Formula, Symmetry, Case, Functional, Remark, Result
tetragonal Ta4N3, No. 139, "Mo impurity, an ordered alloy, rich limits set by the pure elements or spontaneous vacancies, ignoring other compounds", RPBE on r²SCAN geometries, the same calculation in r2SCAN missed its lab check, "equilibrium activation energy of diffusion by Ta vacancies, from its most stable site (Ta-rich) 4.37 eV; equilibrium activation energy of diffusion by Ta vacancies, from its most stable site (N-rich) 4.28 eV"
Pca2₁ ZrO2 with 3.12% La on cation sites and 1.56% Cl on anion sites, -, "stress-free, one quasi-random Zr31LaO63Cl cell", HSE06 hybrid DFT, not checked against measurements, mean optical permittivity 4.69
CH2CHCH2 on Ir(111), -, 1.03 nm² cell, optB88-vdW//rev-vdW-DF2, lies above a mixture of thinner and denser layers in rev-vdW-DF2, "mean formation energy per adsorbate (5.8 per nm², against CH4(g) and H2(g)) 2.73 eV"
otherwise clean Si(001)-2×1 under −3.0% in-plane strain, -, "reaction SiH2Cl* → SiH2* + Cl* (decomposition of an adsorbed fragment; the group's Cl moves to a surface Si atom that is three or more bonds from its site, and its Si atom bonds to a surface Si atom that is two bonds from its site) at the two atoms of one dimer (Si-SiH2Cl and Si-Cl), 2.22 nm² cell", r²SCAN+rVV10, "a state with two lone dangling bonds may have a lower, spin-polarized form", zero-point correction to the reaction energy 0.01 eV